Calculations on Cu<sub>4</sub>As (1 1 0) (No. 87) (4.1 Å film) with N12 yield a surface formation energy of 1.64 J m-2.

Calculations on a Cr-on-Nb substitution (Cr<sub>Nb</sub>) in ferroelectric LiNbO<sub>3</sub> (1 in 8) with HSE06 (remark: doubtful: it includes the strain energy of another functional's geometry) yield a substitution energy of 5.59 eV.